Calculated properties

According to r2SCAN molecular dynamics, the recoil ejection of Hf from the surface of reconstructed clean m-HfO₂(001) surface, subsequently with S substituted for O at 8.5 nm⁻² (Hf launched straight out along the surface normal, 2×Hf-O + 4×Hf-S bonds, 1.38 Å under the highest atom, A = 1.06 nm², T = 0 K) (remark: not checked against measurements; may be off, as the trajectory didn't conserve energy well; it passes close to another atom) has a minimum recoil energy for the Hf to leave as HfS₂ of 13.7 eV. According to r2SCAN molecular dynamics, the recoil ejection of H from the surface of 4H-SiC(0001), with one OH on each top Si atom (H recoil perpendicular to and away from the surface, outermost site, 1 H–O surface bond, cell area 0.98 nm², 0 K) (remark: not checked against measurements) has a threshold recoil energy Eth of 6.06 eV and a recoil-threshold to frozen-atom-removal energy ratio of 1.14. At the r2SCAN molecular dynamics level, the recoil ejection of N from the surface of initially adsorbate-free Cu(110) slab with N added at an areal density of 1.4 nm⁻² (outward normal impulse on an outermost nitrogen atom bound to the surface via 5 copper neighbors, 0.72 nm² simulation cell at 0 K) (remark: this method missed its lab check on differences between elements' cohesive energies) shows a threshold recoil energy Eth of 4.66 eV and a recoil-threshold to frozen-atom-removal energy ratio of 1.03.